RbBe4As3 (space group P4/mmm); MACE-MPA-0+D3(BJ) (machine-learned potential); volume per atom: 17.1 Å³/atom
ordered Mg0.5Hg0.5O (space group R-3m), at p = 16 GPa; MACE-MPA-0 (machine-learned potential); volume per atom: 12.1 Å³/atom
Na5NCl2 (space group R-3m); vdW-DF3-opt2; volume per atom: 21.1 Å³/atom
In2Al4N5P (space group P3m1); r2SCAN; volume per atom: 13.5 Å³/atom
Y2CuZnBi2O2 (space group P-4m2); r2SCAN; volume per atom: 19.9 Å³/atom
TaMoN2 (space group P321); r2SCAN+SOC; volume per atom: 11.1 Å³/atom
AuAg2In (space group I-4m2); optB88-vdW; volume per atom: 18.9 Å³/atom
Sr6Pb2SO (space group Fm-3m); r2SCAN0; volume per atom: 31.3 Å³/atom
Zn3Sc2Os (space group P4/mmm); vdW-DF3-opt1; volume per atom: 16.1 Å³/atom
Cd3SbBr3 (space group Pm); MACE-MPA-0 (machine-learned potential); volume per atom: 39.4 Å³/atom
VIr2Zn (space group P4/mmm), +2% biaxial strain parallel to (001); PET-OMat-S (machine-learned potential); volume per atom: 14.2 Å³/atom
Na2TiCrS4 (space group P2/m); PBEsol (remark: doubtful); volume per atom: 17.4 Å³/atom